Task: estimate the HSE06 result for an In dopant on a Hf site (In_Hf) in Y2HfO5 (C2/c) (1 of 4 replaced).
Answer: ΔE_sub 9.00 eV